DFT results

Task: estimate the PET-OMAD-S (machine-learned potential) result for neutral antisite Al on the Sb sublattice (Al_{Sb}) (next to 1 Al and 3 Ga) in Ga5AlAs3Sb3 in P3m1 (48-atom supercell, elemental reference states).
Answer: formation energy 1.7 eV

Task: estimate the r2SCAN meta-GGA result for F substituting for O (2-fold site) in BaO8Cl2 in Fddd (1 in 32).
Answer: substitution energy -0.1 eV

Task: estimate the DFT (PBEsol) result for the (0 0 1) surface plane of Co2Pt2Cu3 in C2/m (11.9-Å-thick slab).
Answer: net magnetic moment 0.6 μB/atom

Task: estimate the SevenNet-l3i5 (machine-learned potential) result for Rh5Ni in P4/mmm.
Answer: bulk modulus 246 GPa

Q: What does r2SCAN meta-GGA give for a neutral Ni vacancy in Sc2NiAl in Pmm2 (32-atom cell)?
A: The largest shift of a host atom is 0.476 Å.

Q: What does HSE06 hybrid DFT give for Te on the P site (Te_{P}) (6-fold site) in Mo2P3 in P-6m2 (site fraction 1/21)?
A: The density of states within about 0.4 eV of the Fermi level is 0.224 states/eV per atom.

Q: What does DFT (PBEsol) give for a (110) thin film of ZrAuGa (ca. 13 Å thick)?
A: The lattice constant a is 4.401 Å, the lattice constant b is 6.224 Å, the mean distance to the nearest neighbour is 2.655 Å and the height between the outermost atoms is 11.02 Å.

Q: What does DFT (PBEsol) give for Ca4Ir4RuAu3 in P2/m?
A: The bulk modulus is 143 GPa.

Q: What does r2SCAN+D3(BJ) give for Pt on the Cu site (Pt_{Cu}) in copper(I) dicyanamide in Cmcm (site fraction 1/6)?
A: The lattice constant a is 3.250 Å, the lattice constant b is 5.736 Å, the lattice constant c is 15.99 Å, the mean distance from the doped site to its 2 nearest neighbours is 1.903 Å and the change in volume per atom is -2.195 %.

Task: estimate the BEEF-vdW result for P substituting for Se in Ga2Se2Te in I41md (1 in 12) (remark: doubtful: it includes the strain energy of another functional's geometry).
Answer: substitution energy 1.6 eV

Q: What does MS1 give for the (1 1 0) surface plane of Mo8Cr in I4/mmm (13.1-Å-thick slab)?
A: The work function is 4.6 eV.

Q: What does HSE06 hybrid DFT give for a neutral Nb vacancy in NbMoS2Se2 in P-1 (24-atom cell) (remark: doubtful: the average over energy may be far from the value at the Fermi level itself, and can even change the other way)?
A: The density of states within about 0.4 eV of the Fermi level is 0.293 states/eV per atom.

Q: What does SCAN+rVV10 give for the (100) surface of Na2PdSe2 in Cmc21 (3.7 Å film) (remark: doubtful: it includes the strain energy of another functional's geometry)?
A: The surface energy is 0.7 J/m2.

Q: What does HSE06 hybrid DFT give for D019 MoIr3 (remark: doubtful: it includes the strain energy of another functional's geometry)?
A: The formation energy is -0.4 eV/atom.

Q: What does r2SCAN meta-GGA give for Mn on the Sn site (Mn_{Sn}) in stannite copper cadmium tin selenide in I-42m (site fraction 1/4)?
A: The lattice constant a is 5.831 Å, the lattice constant c is 11.39 Å, the mean distance from the doped site to its 4 nearest neighbours is 2.468 Å and the change in volume per atom is -1.538 %.

Task: estimate the HSE06 hybrid DFT result for the (1 1 0) surface plane of Cs2SrSn2S4 in C2/m (7.9-Å-thick slab).
Answer: mean distance to the nearest neighbour 2.712 Å, distance between the film's outermost nuclei 7.097 Å and shortest distance between two atoms 2.417 Å